{"formula": "BiF3", "sg": "Cmcm, No. 63", "expt.": "BiF3 (phase not stated): formation enthalpy = -887 kJ/mol (298 K)", "xc": "PET-MAD-S 1.6 (machine-learned potential)", "ΔHf [eV/atom]": -2.63}
{"formula": "Si2CGe (100) surface", "sg": "C2, No. 5", "case": "6.9 Å film", "xc": "HSE06", "ionisation energy [eV]": 5.25}
{"formula": "LiHg2GaTe4", "sg": "I-42m", "xc": "PET-MAD-S 1.6 (machine-learned potential)", "VRH shear modulus G [GPa]": 12.96, "Young's modulus (Voigt–Reuss–Hill average) [GPa]": 34.33, "stiffness matrix element C11 [GPa]": 42.90, "stiffness matrix element C12 [GPa]": 26.55, "stiffness matrix element C13 [GPa]": 27.96, "stiffness matrix element C33 [GPa]": 42.52}
{"formula": "BaNi2Si", "sg": "Pmmn", "xc": "MACE-MPA-0 (machine-learned potential)", "ΔHf [eV/atom]": -0.44}
{"formula": "Au2GaSn2 (010) surface", "sg": "Cmc2_1, No. 36", "case": "6.5 Å film", "xc": "LDA", "remark": "doubtful: the k-mesh, or the interpolation on it, may be too coarse", "workfunction [eV]": 4.27}
{"formula": "CaPt2", "sg": "P6_3/mmc, No. 194", "xc": "OFR2", "average DOS within approximately ±0.4 eV of the Fermi level [states/eV per atom]": 0.548}
{"formula": "RuNi2Cu (11-20) surface", "sg": "P-6m2, No. 187", "case": "6.4 Å film", "xc": "HSE06", "calculated VBM–CBM gap [eV]": 0.00}
{"formula": "CaO4Cl2", "case": "V_{Cl}⁰ defect in a sheet, 28-atom cell", "xc": "optB88-vdW", "remark": "doubtful", "ionisation energy [eV]": 4.35}
{"formula": "Ba2CdAsBi", "sg": "Cmc21", "case": "(100) surface, 7.1 Å film", "xc": "PBEsol+D3(BJ)", "remark": "doubtful: the gap is so narrow that the bands may be crossed or inverted", "calculated VBM–CBM gap [eV]": 0.13}
{"formula": "KNaAl2Ge2", "sg": "P4mm", "case": "Si substituting for Ge (site 2 of 2), 25% Si", "xc": "PBEsol", "calculated energy gap between occupied and unoccupied states [eV]": 0.000}
{"formula": "LaIrZn (11-20) surface", "sg": "P-6m2, No. 187", "case": "10.8 Å film", "xc": "HSEsol", "workfunction [eV]": 3.31}
{"formula": "Sc3ZnAl3Ge2", "sg": "P31m, No. 157", "case": "Sc_{i}⁰ defect, 27-atom cell", "xc": "HSE06", "average DOS within approximately ±0.4 eV of the Fermi level [states/eV per atom]": 0.403}
{"formula": "TaRh6Pt5", "sg": "Cmmm", "case": "(010) surface, 5.8 Å film", "xc": "LDA", "workfunction [eV]": 5.28}
{"formula": "pyrite-type PbO2 (110) surface", "case": "3.8 Å film", "xc": "HSE06", "ionisation energy [eV]": 8.29}
{"formula": "MgScPtAu", "sg": "F-43m, No. 216", "xc": "MACE-MPA-0 (machine-learned potential)", "VRH shear modulus G [GPa]": 26.27, "Young's modulus (Voigt–Reuss–Hill average) [GPa]": 72.24, "stiffness matrix element C11 [GPa]": 110.0, "stiffness matrix element C12 [GPa]": 89.56, "stiffness matrix element C44 [GPa]": 48.43, "isotropic Poisson ratio (VRH)": 0.375}
{"formula": "Sc6NbO12", "sg": "R-3", "case": "neutral O vacancy (4-fold site), 38-atom cell, from the pure elements", "xc": "PBEsol", "formation enthalpy [eV]": -0.51}
{"formula": "WRu2Zn", "sg": "Fm-3m", "case": "neutral Zn-on-W antisite, 32-atom cell", "xc": "r2SCAN", "average DOS within approximately ±0.4 eV of the Fermi level [states/eV per atom]": 0.357}
{"formula": "MgTa3B8", "sg": "P6/mmm", "case": "neutral H interstitial, 48-atom cell", "xc": "HSE06", "average DOS within approximately ±0.4 eV of the Fermi level [states/eV per atom]": 0.182}
{"formula": "beta-NaFeO2-type CdGeN2", "xc": "HSE06", "unit-cell edge length a [Å]": 5.617, "lattice parameter b [Å]": 6.869, "c lattice constant [Å]": 5.416, "mass per unit volume [g cm⁻³]": 6.772, "mean nearest-neighbour distance [Å]": 1.951, "minimum distance between any two atoms [Å]": 1.848}
{"formula": "Ba2AuIn3Al4", "sg": "P-4m2", "case": "Si substituting for In (4-fold site), 6.67% Si", "xc": "PBEsol", "average DOS within approximately ±0.4 eV of the Fermi level [states/eV per atom]": 0.393}
{"formula": "Ta5Ru", "sg": "P4/mmm", "case": "(110) surface, 6.8 Å film", "xc": "r2SCAN", "average DOS within approximately ±0.2 eV of the Fermi level [states/eV per atom]": 1.214}
{"formula": "BiGaSnTe", "sg": "R3m, No. 160", "case": "P_{Sn} defect, 1 in 7", "xc": "LDA", "average DOS within approximately ±0.4 eV of the Fermi level [states/eV per atom]": 0.176}
{"formula": "BeHgS2", "sg": "I-42d", "xc": "PBEsol", "ΔHf [eV/atom]": -0.61}
{"formula": "V2Ru", "case": "(0001)-oriented film, about 13 Å thick ({111} on the underlying cubic axes), with Nb for the outermost V", "xc": "r2SCAN", "average DOS within approximately ±0.2 eV of the Fermi level [states/eV per atom]": 0.802}
{"formula": "Pd3Se4", "sg": "P-1, No. 2", "case": "S_{Se} defect (5-fold site), 1 in 20", "xc": "r2SCAN", "average DOS within approximately ±0.4 eV of the Fermi level [states/eV per atom]": 0.466}
{"formula": "Pt3NiS8", "sg": "R-3m, No. 166", "xc": "N12", "calculated VBM–CBM gap [eV]": 0.31}
{"formula": "V3CoNi2Si3", "sg": "P3m1, No. 156", "case": "As_{Si} defect (site 2 of 3), 1 in 12", "xc": "r2SCAN", "remark": "doubtful", "unit-cell edge length a [Å]": 3.786, "c lattice constant [Å]": 9.878, "mean dopant-site bond length (CN = 10) [Å]": 2.607, "per-atom volume change ΔV/V0 [%]": 1.817}
{"formula": "Cs3FeBr5", "sg": "I4/mcm, No. 140", "case": "Te_{Br} defect (next to 1 Fe), 1 in 20", "xc": "r2SCAN+rVV10", "M_tot per cell [Bohr magnetons]": 17, "maximum local spin moment [Bohr magnetons]": 3.695}
{"formula": "Mg2Si3O8 (110) surface", "sg": "C2/m, No. 12", "case": "9.4 Å film", "xc": "r2SCAN-L", "E_vac − E_CBM [eV]": 2.64}
{"formula": "Pb3SnSe2Te2 (010) surface", "sg": "Cm, No. 8", "case": "6.6 Å film", "xc": "LDA", "remark": "doubtful: it includes the strain energy of another functional's geometry", "surface energy γ [J m-2]": 0.52}
{"formula": "Sc2PN", "sg": "P4/mmm, No. 123", "xc": "r2SCAN", "average DOS within approximately ±0.4 eV of the Fermi level [states/eV per atom]": 0.070, "VRH shear modulus G [GPa]": 97.94, "Young's modulus (Voigt–Reuss–Hill average) [GPa]": 235.3, "formation energy referenced to the Fm-3m phases of ScN and ScP [meV/atom]": 425.9, "isotropic Poisson ratio (VRH)": 0.201, "polycrystalline longitudinal elastic wave velocity vl [km s⁻¹]": 8.460}
{"formula": "AlVO3", "sg": "C2/m, No. 12", "xc": "AM05", "remark": "doubtful: it includes the strain energy of another functional's geometry", "formation energy referenced to the C2/m phases of Al2O3 and V2O3 [meV/atom]": 73.93}